Calculated properties

| formula | symmetry | system | method | remark | result |
|---|---|---|---|---|---|
| ordered Zr0.25Ti0.75Si | Pmmm | - | DFT (PBEsol) | - | longest Ti–neighbour distance in the first coordination sphere 2.914 Å |
| ordered Zr0.5Ti0.5Si | Pmm2 | at 5 GPa | DFT (PBE) | doubtful | longest Ti–neighbour distance in the first coordination sphere 2.910 Å |
| O4 Ti1 W1 | Cmmm | +0.75% biaxial strain in the (001) plane | DFT (PBEsol) | - | longest Ti–neighbour distance in the first coordination sphere 2.008 Å; strain component in the direction normal to (001) -0.628 % |
| O6 Si2 Ti1 | C2 | -2.4% biaxial strain in the (001) plane | DFT (PBEsol) | - | longest Ti–neighbour distance in the first coordination sphere 1.807 Å |
| Mn1 Se4 Sr1 Ti1 | Imma | +3% biaxial strain in the (001) plane | DFT (PBEsol) | - | longest Ti–neighbour distance in the first coordination sphere 2.674 Å; strain component in the direction normal to (001) -3.003 % |
| Ge1 Pt2 Si1 Ti2 | Pmn21 | +1% uniaxial strain along [010] | r2SCAN meta-GGA | - | longest Ti–neighbour distance in the first coordination sphere 3.447 Å; average transverse strain -0.287 % |
| TiWO5 | Pmn21 | - | r2SCAN meta-GGA | - | longest Ti–neighbour distance in the first coordination sphere 1.684 Å |
| orthorhombic TiNiSi | Pnma | at 3 GPa | DFT (PBE) | - | longest Ti–neighbour distance in the first coordination sphere 2.883 Å; relative change in volume ΔV/V0 -1.653 % |
| TiSn3S4Se4 | Cm | -1.5% uniaxial strain along [100] | r2SCAN meta-GGA | - | longest Ti–neighbour distance in the first coordination sphere 2.670 Å; average transverse strain 0.411 % |
| HfTi2VSi4 | Pmm2 | - | r2SCAN meta-GGA | - | longest Ti–neighbour distance in the first coordination sphere 3.299 Å |
| Hf1 Ir1 Si4 Ti2 | Pm | +3% biaxial strain in the (001) plane | DFT (PBEsol) | - | longest Ti–neighbour distance in the first coordination sphere 2.787 Å; strain component in the direction normal to (001) -3.303 % |
| Ba1 O6 Sr1 Ti1 Zr1 | Pmmm | at 4 GPa | DFT (PBE) | - | longest Ti–neighbour distance in the first coordination sphere 2.043 Å; relative change in volume ΔV/V0 -2.384 % |
| Hf2 N5 Ti2 Zr1 | Imm2 | - | r2SCAN meta-GGA | - | longest Ti–neighbour distance in the first coordination sphere 2.220 Å |
| TiNiGe2Si2 | C2 | at 10 GPa | DFT (PBEsol) | - | longest Ti–neighbour distance in the first coordination sphere 2.693 Å; relative change in volume ΔV/V0 -6.594 % |
| Al8 Mo1 Ti3 | Amm2 | - | r2SCAN meta-GGA | - | longest Ti–neighbour distance in the first coordination sphere 3.067 Å |
| O6 Pb2 Sn1 Ti1 | Pmm2 | -1.5% biaxial strain in the (001) plane | DFT (PBEsol) | - | longest Ti–neighbour distance in the first coordination sphere 2.003 Å; strain component in the direction normal to (001) 2.600 % |